1. CoPb2I6 (space group C2/m): rVV10 average electron effective mass 7.08 m₀
2. Ga2AlP3 (space group Cmc21, no. 36): HSE06 calculated band gap E_g 2.33 eV
3. AgTlI4 (space group I-4, no. 82), at a pressure of 3 GPa: r2SCAN+D3(BJ)-ATM lowest optical phonon frequency at Γ (imaginary shown as negative) 32.14 cm⁻¹
4. Ca3SnTe4 (space group I-42m, no. 121): PBEsol average electron effective mass 0.76 m₀
5. InCu5Sn2 (space group Amm2, no. 38): r²SCAN calculated band gap E_g 0.00 eV
6. PbCdSe2 (space group R-3m, no. 166), +1% uniaxial deformation along [0001]: mTASK calculated minimum direct energy gap 1.976 eV
7. SrSbBiO6 (space group P312, no. 149), -3% uniaxial deformation along [11-20]: r²SCAN mean lateral strain ε_lat 1.157 %
8. Rb2SBr6 (space group Fm-3m): v2-sregTM calculated minimum direct energy gap 1.985 eV
9. MgHgZn2Te4 (space group I-4): DD-r2SCANH calculated band gap E_g 1.92 eV
10. Rb3AgMg4Sb4 (space group I4mm, no. 107): HISS hole conductivity effective mass (directional harmonic mean) 0.293 m₀
11. Hf2SnSSe5 (space group Cm), +1% uniaxial strain along [010]: rVV10 E_strained − E_unstrained 0.715 meV/atom, uniaxial stress (+ tensile, − compressive) 0.883 GPa
12. SrAgI5Br (space group P1): PBEsol formation energy from the elements -0.89 eV/atom
13. Fe3GeAl2 (space group P4/mmm, no. 123): r²SCAN (remark: doubtful: it relaxed to a cell whose proportions differ from the given one's by over 8%; without LO-TO splitting) highest Γ-point phonon frequency 368 cm⁻¹
14. YTiNO2 (space group I212121, no. 24): PBEsol lowest optical phonon frequency at Γ (imaginary shown as negative) 34.15 cm⁻¹, average ε_∞ 8.120, directionally averaged long-wavelength refractive index 2.850
15. BaAgN2 (space group P4/mmm, no. 123): PBEsol density of electronic states g(E) within roughly 0.2 eV on either side of the Fermi level 1.047 states/eV per atom, average v_F 3.073 10⁵ m/s, Voigt–Reuss–Hill shear modulus 28.73 GPa, polycrystalline Young's modulus (Hill) 77.39 GPa, elastic modulus C11 181.9 GPa, elastic modulus C12 98.36 GPa
16. In2Al5As4Bi3 (space group R3m, no. 160), -1.6% uniaxial deformation along [1-100]: PBEsol cell volume per atom 27.8 Å³/atom
17. Ag3AuTeSe (space group R3, no. 146): revTPSS formation energy from the elements 0.04 eV/atom
18. MgAc2O4 (space group I4/mmm, no. 139): N12 average electron effective mass 0.50 m₀
19. Ti2TaN3 (space group I4/mmm, no. 139): LAK density of electronic states g(E) within roughly 0.2 eV on either side of the Fermi level 0.422 states/eV per atom
20. HfNbAsP (space group P-6m2, no. 187): OFR2 density of electronic states g(E) within roughly 0.2 eV on either side of the Fermi level 0.445 states/eV per atom
21. Bi2TeO6 (space group Ccce, no. 68): PBEsol lowest optical phonon frequency at Γ (imaginary shown as negative) -73.72 cm⁻¹, average ε_∞ 6.265, directionally averaged long-wavelength refractive index 2.503
22. CdHg2S3 (space group Cc, no. 9): PET-OMat-S (machine-learned potential) Voigt–Reuss–Hill shear modulus 17.14 GPa, polycrystalline Young's modulus (Hill) 46.15 GPa, Hill-averaged Poisson ratio 0.346, longitudinal wave velocity of the polycrystalline aggregate 3.397 km/s, transverse wave speed c_T in a polycrystalline solid 1.646 km/s, elastic Debye temperature θ_D 184.3 K
23. La2InN (space group P63/mmc, no. 194): HSE03 density of electronic states g(E) within roughly 0.2 eV on either side of the Fermi level 1.003 states/eV per atom
24. NbS2IBr (space group P-1, no. 2): rVV10 cell volume per atom 27.0 Å³/atom
25. RhCu (space group Amm2): PBEsol longitudinal wave velocity of the polycrystalline aggregate 5.392 km/s, transverse wave speed c_T in a polycrystalline solid 2.568 km/s, elastic Debye temperature θ_D 369.5 K
26. Li2CdGeSe2Te2 (space group Fmm2, no. 42): HSE06 cell volume per atom 27.7 Å³/atom
27. Sc3CoNiZn (space group I4/mmm, no. 139): PBEsol longitudinal wave velocity of the polycrystalline aggregate 5.498 km/s, transverse wave speed c_T in a polycrystalline solid 2.859 km/s, elastic Debye temperature θ_D 378.9 K
28. CaZrSb2 (space group R3m, no. 160): PBEsol elastic modulus C13 51.29 GPa, elastic modulus C33 92.71 GPa, elastic modulus C44 40.55 GPa, Hill-averaged Poisson ratio 0.310, longitudinal wave velocity of the polycrystalline aggregate 4.057 km/s, transverse wave speed c_T in a polycrystalline solid 2.127 km/s
29. CsI3 (space group R-3m): PBEsol lowest optical phonon frequency at Γ (imaginary shown as negative) 33.80 cm⁻¹, average ε_∞ 4.655, directionally averaged long-wavelength refractive index 2.158, refractive index difference n_e − n_o 0.816
30. Cs2MoOBr5 (space group I4mm): MACE-MPA-0 (machine-learned potential) lowest optical phonon frequency at Γ (imaginary shown as negative) -26.83 cm⁻¹
31. Ag3Cd (space group Pm-3m, no. 221): RPA@r2SCAN formation energy from the elements -0.09 eV/atom
32. Fe9Sn2Si (space group Immm, no. 71): HSE12s (remark: doubtful: it relaxed to a cell whose proportions differ from the given one's by over 8%) cell volume per atom 14.4 Å³/atom